First-principles data

AuCu2Pt (P4/mmm, #123) by r2SCAN meta-GGA -> per-atom electron population of the occupied Pt(5d) states 9.3, centroid of the occupied Pt 5d PDOS (EF = 0) -2.78 eV, per-atom electron population of the occupied Cu(3d) states 9.8, centroid of the occupied Cu 3d PDOS (EF = 0) -2.27 eV, per-atom electron population of the occupied Au(5d) states 9.7, centroid of the occupied Au 5d PDOS (EF = 0) -4.72 eV
GaIn2Au5 (P1, #1) by r2SCAN meta-GGA -> hyperbolic spectral bandwidth Δ(ħω) 0.00 eV, mean ε2 over 800–2500 nm (interband only, no Drude term) 64
ThCr2Si2-type Co2RbSe2 (I4/mmm, #139) by r2SCAN meta-GGA -> C11 91.2 GPa, C12 23.2 GPa, C13 20.9 GPa, C33 61.6 GPa, C44 23.6 GPa, C66 26.7 GPa
AlCu6Ca12 (Im-3, #204) by r2SCAN meta-GGA -> Cu–Cu nearest-neighbor distance 2.37 Å, Ca–Cu nearest-neighbor distance 2.93 Å, Ca–Al nearest-neighbor distance 3.58 Å